At the r2SCAN+rVV10 level, triclinic C11H11NO4 (space group P-1) shows a formation energy of -0.38 eV per atom.